{"compound": "NpPb2Cs3Se6", "space_group": "No. 12", "method": "r²SCAN+rVV10", "Pb-6s N(E_F) per eV per Pb atom": 0.20, "Pb-6p N(E_F) per eV per Pb atom": 0.023, "Np-6d N(E_F) per eV per Np atom": 0.069, "Np-5f N(E_F) per eV per Np atom": 0.85, "Se-4p N(E_F) per eV per Se atom": 0.35}
{"compound": "Ga2Ni4Sc", "space_group": "No. 69", "method": "DFT-r2SCAN", "mean net atomic charge of Sc from Bader analysis [e]": 1.56, "mean net atomic charge of Ni from Bader analysis [e]": -0.38, "mean net atomic charge of Ga from Bader analysis [e]": -0.01}
{"compound": "AuSr8As5", "space_group": "No. 82", "method": "r²SCAN+rVV10", "valence-band hole effective mass within the ab plane [mₑ]": 1.3, "effective hole mass along the crystallographic c axis [mₑ]": 1.9}
{"compound": "KSiF6", "space_group": "No. 166", "method": "DFT-r2SCAN", "average fluorine spin moment with its induced spin polarisation included [Bohr magnetons]": 0.17}